Calculated properties

Q: What does r2SCAN + one-dimensional multiphonon theory with HSE06 coupling give for Os on Hf's site in monoclinic HfO2 (space group P21/c) (net spin 2 μB at charge +2 and 3 μB at charge +1) (remark: a lower electronic state was found; the carrier changes its orbital on the way; the host also self-traps holes; from an extrapolated curve; other routes probably dominate; such values missed their lab check badly, and real capture can be far faster)?
A: The direct multiphonon capture cross-section at 300 K (hole capture at charge +1) is 3.6e-19 cm².

Q: What does r2SCAN + one-dimensional multiphonon theory with HSE06 coupling give for Se on C's site in 4H-SiC (space group P63mc) (on the hexagonal site of C, net spin 1 μB at charge +1 and 0 μB at charge 0) (remark: near or past the s-wave limit, so it only shows fast capture; such values missed their lab check badly, and real capture can be far faster)?
A: The direct multiphonon capture cross-section at 300 K (electron capture at charge +1) is 3.3e-13 cm².

Task: estimate the r2SCAN + one-dimensional multiphonon theory with HSE06 coupling result for the hafnium-vacancy pair (Hf_{In}–V_{O}) in monoclinic InGaZnO4 (space group P2/m, #10) (ordered cation sublattice, In site [6 O, avg. 2.19 Å] and O site [1 Ga + 3 In, avg. 2.15 Å], net moment 1 μB (charge +2) and 0 μB (charge +1), charge +1 in a metastable configuration) (remark: one charge is never the lowest (negative U); the pair isn't bound at some charges; near or past the s-wave limit, so it only shows fast capture; such values missed their lab check badly, and real capture can be far faster).
Answer: direct multiphonon capture cross-section at 300 K (electron capture at charge +2) 1.6e-13 cm²

Task: estimate the HISS + one-dimensional multiphonon theory with HSE06 coupling result for the boron-hydrogen pair (B_{Si}–H_{i}) in beta-Si3N4 (space group P6_3/m, #176) (μ_tot(q = -1) = 1 μB, μ_tot(q = -2) = 0 μB, q = -2 in a metastable atomic configuration) (remark: one charge is never the lowest (negative U); it has rearranged away from the named sites; the pair isn't bound at some charges; one vibration describes it poorly; from an extrapolated curve; other routes probably dominate; depends on where the coupling is taken; such values missed their lab check badly, and real capture can be far faster).
Answer: direct multiphonon capture cross-section at 300 K (hole capture at charge -2) 1.6e-16 cm²